PBEsol gives La2CuIn7 [P4mm] a density of states N(E) averaged over approximately E$_{F}$ ± 0.4 eV of 0.420 states/eV per atom.

PBEsol gives a neutral vacant N site ($\mathrm{Va_{N}}$) in CrNTi [P4/nmm] (supercell of 24 atoms) a density of states N(E) averaged over approximately E$_{F}$ ± 0.4 eV of 0.562 states/eV per atom.

HSEsol gives Ti incorporated on the Zr sublattice ($\mathrm{Ti_{Zr}}$) in Ge$_{2}$Ni$_{3}$Zr [P6$_{3}$/mmc] (site fraction 1/6) a density of states N(E) averaged over approximately E$_{F}$ ± 0.4 eV of 0.451 states/eV per atom.

SOGGA11 gives Fe$_{2}$Mn$_{2}$Ni$_{6}$Pd$_{5}$Pt [Fmmm] a density of states N(E) averaged over approximately E$_{F}$ ± 0.4 eV of 0.850 states/eV per atom, a spin polarization around the Fermi energy of -21.58 % and a largest single-site spin moment (m$_{max}$) of 3.510 Bohr magnetons.

r²SCAN gives a neutral Au-on-Pd antisite ($\mathrm{Au_{Pd}}$) (next to 2 Au, 6 Pd and 4 Ta) in Au$_{2}$Pd$_{7}$Ta$_{3}$ [I4/mmm] (supercell of 24 atoms) a density of states N(E) averaged over approximately E$_{F}$ ± 0.4 eV of 0.505 states/eV per atom.

HSE06 gives Al$_{2}$GaZr [I4/mmm] a density of states N(E) averaged over approximately E$_{F}$ ± 0.4 eV of 0.258 states/eV per atom.

HSE06 predicts that a neutral Pd-on-Sn antisite ($\mathrm{Pd_{Sn}}$) in PdSn$_{2}$ [Fm-3m] (supercell of 24 atoms) (remark: doubtful) has a density of states N(E) averaged over approximately E$_{F}$ ± 0.4 eV of 0.379 states/eV per atom.

SOGGA11 predicts that SnSi3 [P3m1] has a density of states N(E) averaged over approximately E$_{F}$ ± 0.4 eV of 0.158 states/eV per atom.

mTASK predicts that neutral interstitial N ($\mathrm{N_{i}}$) in VB (vanadium monoboride) [Pnma] (supercell of 32 atoms) has a density of states N(E) averaged over approximately E$_{F}$ ± 0.4 eV of 0.298 states/eV per atom.

HISS predicts that Ge substituting for Sn in AgGaSn2 [P4/mmm] (25% Ge) has a density of states N(E) averaged over approximately E$_{F}$ ± 0.4 eV of 0.302 states/eV per atom.

r²SCAN predicts that Bi incorporated on the Sb sublattice ($\mathrm{Bi_{Sb}}$) (site 2 of 2) in In$_{4}$Sb$_{3}$Se [I-42m] (site fraction 1/12) has a density of states N(E) averaged over approximately E$_{F}$ ± 0.4 eV of 0.287 states/eV per atom.

HSE06 gives AsCSc$_{3}$ [Cmcm] a density of states N(E) averaged over approximately E$_{F}$ ± 0.4 eV of 0.470 states/eV per atom.

HSE06+D3(BJ) gives Ge incorporated on the Sb sublattice ($\mathrm{Ge_{Sb}}$) in CaCu$_{2}$O$_{4}$Sb$_{2}$Se$_{2}$ [C2/m] (site fraction 1/8) a density of states N(E) averaged over approximately E$_{F}$ ± 0.4 eV of 0.202 states/eV per atom.

rev-vdW-DF2 gives HfZrTa2Ge2 [I4mm] a density of states N(E) averaged over approximately E$_{F}$ ± 0.4 eV of 0.496 states/eV per atom.

r²SCAN gives a neutral N vacancy (site 5 of 5) in Hf3Zr3CN5 [P3m1] (36-atom cell) a density of states N(E) averaged over approximately E$_{F}$ ± 0.4 eV of 0.260 states/eV per atom.

PBEsol gives a neutral Sb interstitial ($\mathrm{Sb_{i}}$) in ScSb (scandium antimonide) [P6$_{3}$/mmc] (supercell of 32 atoms) a density of states N(E) averaged over approximately E$_{F}$ ± 0.4 eV of 0.331 states/eV per atom.

v2-sregTM gives Nb incorporated on the Ti sublattice ($\mathrm{Nb_{Ti}}$) in epsilon-dititanium nitride [P4$_{2}$/mnm] (site fraction 1/16) a density of states N(E) averaged over approximately E$_{F}$ ± 0.4 eV of 0.490 states/eV per atom.

r2SCAN+rVV10 predicts that Ni incorporated on the Ag sublattice ($\mathrm{Ni_{Ag}}$) (next to 6 Al and 3 Y) in AgAlY [P31m] (site fraction 1/9) has a density of states N(E) averaged over approximately E$_{F}$ ± 0.4 eV of 0.561 states/eV per atom.

PBEsol gives Cd incorporated on the Nb sublattice ($\mathrm{Cd_{Nb}}$) (4-fold site) in Nb$_{3}$Si$_{2}$ [P4/mbm] (site fraction 1/18) a density of states N(E) averaged over approximately E$_{F}$ ± 0.4 eV of 0.510 states/eV per atom.

vdW-DF2 predicts that Te$_{2}$V$_{3}$ [I4/mmm] has a density of states N(E) averaged over approximately E$_{F}$ ± 0.4 eV of 0.715 states/eV per atom.

r2SCAN+SOC gives a neutral vacant Te site ($\mathrm{Va_{Te}}$) (site 1 of 2) in Sc$_{5}$Te$_{2}$ [Cmcm] (supercell of 28 atoms) a density of states N(E) averaged over approximately E$_{F}$ ± 0.4 eV of 0.979 states/eV per atom.

r2SCAN+D3(BJ) predicts that Nb$_{4}$S$_{4}$SeTe$_{3}$ [Pm] has a density of states N(E) averaged over approximately E$_{F}$ ± 0.4 eV of 0.744 states/eV per atom.

LDA gives Ag incorporated on the Cu sublattice ($\mathrm{Ag_{Cu}}$) (site 1 of 2) in Cu$_{3}$GaHf$_{2}$ [Fmmm] (16.7% Ag doping) a density of states N(E) averaged over approximately E$_{F}$ ± 0.4 eV of 0.690 states/eV per atom.

HSE06 gives Sc2MnGe2 [P4/mbm] (remark: not the ground state) a density of states N(E) averaged over approximately E$_{F}$ ± 0.4 eV of 0.365 states/eV per atom, a spin polarization around the Fermi energy of -15.19 % and a largest single-site spin moment (m$_{max}$) of 4.356 Bohr magnetons.